DFT results

Compound & Space group & Case & Theory & Total magnetic moment per atom [μB per atom] \\
\hline
Pd3Pt3CoAl2 & Cm & - & DFT-PBEsol & 0.23 \\
Co2Al3 & I4/mmm & (101) surface, 8.6 Å film & DFT (r2SCAN) & 0.36 \\